Formula	System	Functional	Remark	IIR per cell (E ⊥ surface) [km/mol]
hydroxylated α-cristobalite SiO₂(101) (single silanols, 4.9 OH/nm²)	band of the antisymmetric deformation of CH3 bonded to O (4 modes per cell) at the reacting site after the step O-Hf(OMe)3* + H2O → O-Hf(OH)(OMe)2* + MeOH (earlier: Hf(OMe)4 monomer binds at O-H and loses OMe as MeOH), lateral cell size 1.6 nm²	rev-vdW-DF2	not checked against measurements; the product may have lower forms	6.6